Calculated properties

HSE predicts that a (11-20)-oriented SnGe8C surface in R3m (thickness t = 7.9 Å) (remark: doubtful: it includes the strain energy of another functional's geometry) has an E_surf of 0.73 J m-2.
DFT-LDA gives VTaRuTiO8 in Imm2 (remark: doubtful: it includes the strain energy of another functional's geometry) a formation energy referenced to the Imm2 phases of Ti2TaVO8 and Ru2TaVO8 of 26.10 meV per atom.
GGA-PBEsol predicts that a neutral Br vacancy in RbGeFBr2 in P21/m (40-atom cell) has a net spin magnetic moment per cell of 1 Bohr magnetons.
r²SCAN gives the neutral N vacancy in ordered Hg0.5Zn0.5C2N2S2 in P1 (28-atom supercell) a mean radial displacement of the defect's first coordination shell (positive outward) of -0.783 angstrom and a largest atomic shift in the host crystal of 0.878 angstrom.